We ran DFT-r2SCAN on orthorhombic La2Pt6ZnP (space group Pmmn, no. 59) and found that its cell volume per atom is 19.7 Å^3/atom. We ran r²SCAN+rVV10 on orthorhombic SrGa4Te7 (space group Pmn2_1, no. 31) and found that its splitting of the top two valence bands is 0.00 eV.